Formula  Space group  Case  Theory  Remark  Highest phonon wavenumber at q = 0 (without LO–TO splitting) [cm-1]
Cu8Ru  I4/mmm  -  PET-MAD-S 1.6 (machine-learned potential)  without LO-TO splitting  228
ZrHf2Sc9  Immm  -  DFT-PBEsol  without LO-TO splitting  208
Rb2SCl6  Fm-3m  -0.5% uniaxial strain along [111]  DFT-PBEsol  without LO-TO splitting  352
W5AlTa4  P4/mmm  biaxially strained by -1% in the (001) plane  EAM (force field)  without LO-TO splitting  274
AlCuPdIr  F-43m  +0.5% strain applied along the [110] axis  MACE-MPA-0 (machine-learned potential)  without LO-TO splitting  259
chalcopyrite zinc tin nitride  -  -  PBEsol+SOC  without LO-TO splitting  640
LaYO4  P1  -  DFT-r2SCAN  without LO-TO splitting  844
LiBa2O6I  Fm-3m  -  DFT-r2SCAN  without LO-TO splitting  694